Simulation summary

| formula | space group | case | method | result |
|---|---|---|---|---|
| Sr2MgAu4Sn3 | P-4m2 | 119Sn Mössbauer spectrum | r2SCAN meta-GGA | average isomer shift relative to CaSnO3 or SnO2 1.84 mm/s |
| Au8Al2Sn | #12 | - | r2SCAN meta-GGA | reflectance at 450 nm 72 %; reflectance at 550 nm 73 %; reflectance at 633 nm 74 %; reflectance at 650 nm 74 % |
| CeRhSi | Pnma | - | r2SCAN meta-GGA | magnetic moment per atom 0.0 μB/atom |
| V2O3F | Amm2 | - | HSE06 hybrid DFT | maximum absolute local magnetic moment on V (atomic-sphere integration) 1.49 μB |
| Er(ClO4)3·H2O | P-1 | - | r2SCAN meta-GGA | effective mass mn* for electrons 13° away from [110] 3.1 m₀; conduction-band effective mass 21° off the bc-plane normal 8.3 m₀; conduction-band effective mass at 19° from the normal to the (001) plane 12 m₀ |
| BaRh2Cu | #166 | - | r2SCAN meta-GGA | average Bader volume of Ba 28.9 Å3; average Bader volume of Rh 22.2 Å3; average Bader volume of Cu 17.6 Å3 |
| Zr5Zn3 | #123 | - | r2SCAN meta-GGA | average QTAIM charge of Zn -1.16 e |
| Ba2Ga | #62 | - | r2SCAN meta-GGA | maximum local spin magnetic moment μ_spin within a sphere 0.19 μB |
| MgNbIrCu | #216 | - | r2SCAN meta-GGA | interband contribution to ε2 at 0.5 eV 31; interband contribution to ε2 at 0.75 eV 30; interband contribution to ε2 at 1 eV 40; interband contribution to ε2 at 1.25 eV 28; interband contribution to ε2 at 1.5 eV 20; interband contribution to ε2 at 2 eV 30 |
| Ba3Rh7Si2 | #166 | - | r2SCAN meta-GGA | real part ε1 of the complex permittivity for 633 nm light -3.3; imaginary part of the dielectric constant at a wavelength of 633 nm 17 |
| La4SbAs2P | P2/m | - | HSE06 hybrid DFT | calculated Eg (with SOC) 0.00 eV |
| C8H4Cu3N7 | C2/c | - | r²SCAN+rVV10 | compression modulus 54 GPa |
| Ba2Pd12As7 | #147 | - | r2SCAN meta-GGA | Ba 5d partial density of states at the Fermi level per eV per Ba atom 0.50; Pd 4d partial density of states at the Fermi level per eV per Pd atom 0.46; As 4s partial density of states at the Fermi level per eV per As atom 0.043; As 4p partial density of states at the Fermi level per eV per As atom 0.65 |
| La2IrPd3Ga4 | P-4m2 | - | r2SCAN meta-GGA | product of resistivity and electron mean free path along the least favourable axis 32.5 ×10⁻¹⁶ Ω m² |
| rorisite (CaClF) | - | - | r²SCAN with spin–orbit coupling | VB spin splitting 0.00 meV; valence-band spin-splitting constant 0.00 eV Å; spin-splitting energy ΔE (CB) 0.00 meV; spin-splitting strength α in the conduction band 0.00 eV Å |
| B20 MnSi | #198 | - | r2SCAN meta-GGA | interband contribution to ε2 at 3 eV 12; interband contribution to ε2 at 5 eV 10 |